{"compound": "amorphous phase of InGaZnO4 (3 K/ps quench)", "system": "Zn atom (neighbours O at 1.96, 1.96, 2.00, 2.14 and 2.34 Å; nearest metal Ga at 2.80 Å; 3.02 Å from the defect) at interstitial H (charge +1; as a hydroxyl; nearest metals Zn at 2.4 Å, In at 2.7 Å, Zn at 2.9 Å, Ga at 3.0 Å and Zn at 3.0 Å)", "method": "DFT-r2SCAN", "remark": "such values missed their lab check; a learned potential made the glass; includes a lasting rearrangement of the glass; the sign means little, as η is near 1", "quadrupole coupling C_Q of ⁶⁷Zn [MHz]": -20.7, "field-gradient asymmetry η": 0.92}